Crystal  Space group  Method  Theoretical smallest direct gap [eV]
Lu3GaInN5  Imm2  HSEsol+SOC  1.669